- bare hexagonal La2O3(0001) surface, surface O atom (bonded to O and 3 La; 1.5 Å below the adsorbate-free surface's top heavy atom) beside reacted XeF2 (split into Xe (on La) and 2 × F (on La)), coverage 0.83 per nm²: HSE06 ΔSCF on r2SCAN+rVV10 geometries (remark: its lab check passed, but had no case like this; other products may be lower; a little less sure, as it converged slowly) O 1s core ionization energy (relative to the vacuum level of the surface with no adsorbate, calibrated using one experimental peak) 536.17 eV
- fluorinated hexagonal (wurtzite) ZnO(10-10) with a surface F density of 11.9 nm⁻², surface O atom (bonded to 3 Zn, and to In of the adsorbate; 1.7 Å below the adsorbate-free surface's top heavy atom) beside reacted InMe3 (split into C2H6In (on F and O) and CH3 (on Zn)), coverage 0.75 per nm²: PBEsol ΔSCF on r2SCAN+rVV10 geometries (remark: its lab check passed, but had no case like this; the surface is metastable, as it has a lower form; other products may be lower) O 1s core ionization energy (relative to the vacuum level of the surface with no adsorbate, calibrated using one experimental peak) 537.08 eV, XPS chemical shift of O 1s from the substrate component -0.11 eV
- hydroxylated (0001) surface of α-Al2O3 with a bridging OH density of 15.3 nm⁻², surface O atom (bonded to H and 2 Al, and to Al of the adsorbate; level with the adsorbate-free surface's top heavy atom; one of 2 alike) beside the adsorbed product of the step O-H* + AlMe2(OiPr) → O-AlMe(OiPr)* + CH4, coverage 0.73 per nm²: HSE06 ΔSCF on r2SCAN+rVV10 geometries (remark: its lab check passed, but had no case like this; the product may have lower forms) O 1s core ionization energy (relative to the vacuum level of the surface with no adsorbate, calibrated using one experimental peak) 536.30 eV, XPS chemical shift of O 1s from the substrate component 2.14 eV
- GaAs(110) fully covered with Ga-OH and As-H groups (one OH per top Ga, one H per top As), surface O atom (bonded to Ga, and to In of the adsorbate; level with the adsorbate-free surface's top heavy atom) beside the adsorbed product of the step O-H* + InMe3 → O-InMe2* + CH4, coverage 0.74 per nm²: PBEsol ΔSCF on r2SCAN+rVV10 geometries (remark: its lab check passed, but had no case like this; the surface is metastable, as it has a lower form; the product may have lower forms) O 1s core ionization energy (relative to the vacuum level of the surface with no adsorbate, calibrated using one experimental peak) 533.71 eV